{"formula": "Hf2 In3 Pd4", "sg": "No. 164", "xc": "r2SCAN meta-GGA", "atomic volume [Å3/atom]": 18.1}
{"formula": "Ra2ZnPuO6", "sg": "Fm-3m", "xc": "r2SCAN meta-GGA", "magnetic moment [μ_B/atom]": 0.00}
{"formula": "Cs1 I2 O6 Rb1", "sg": "No. 6", "xc": "r2SCAN meta-GGA", "heat of formation [eV/atom]": -1.01}
{"formula": "C10H8Br2CdI2N2", "sg": "No. 14", "xc": "r2SCAN+rVV10 shifted to the HSE06 gap", "n(0)": 1.89, "optical dielectric constant": 3.58, "589 nm refractive index": 1.95, "optical anisotropy Δn in the long-wavelength limit": 0.285, "birefringence at a wavelength of 589 nm": 0.315, "Abbe number": 22}
{"formula": "Al4 Ba1 Rh1", "sg": "No. 51", "xc": "r2SCAN meta-GGA", "absorptive part ε_2 of the interband dielectric function averaged from 800 to 2500 nm": 23}
{"formula": "Hf3 N1 Zn1", "sg": "No. 63", "xc": "r2SCAN meta-GGA", "elastic constant C44 [GPa]": 98.0, "elastic constant C55 [GPa]": 108, "elastic constant C66 [GPa]": 131}
{"formula": "Cu1 Pt1 S4", "sg": "No. 15", "xc": "r2SCAN+rVV10", "bare plasma frequency ω_pl [eV]": 0.51, "root-mean-square Fermi velocity [×10⁵ m/s]": 1.24, "ρ_0 × λ [×10⁻¹⁶ Ω m²]": 268, "minimum unscreened plasma frequency [eV]": 0.21, "maximum plasma energy ħω_p [eV]": 0.76, "ρ × λ (best axis) [×10⁻¹⁶ Ω m²]": 134}
{"formula": "Ca1 Ga2 Ge2 Sr2", "sg": "No. 71", "xc": "r2SCAN meta-GGA", "L*": 72, "a* coordinate in CIELAB color space": -1, "b* (CIELAB color)": -5, "metric chroma C*_ab": 5}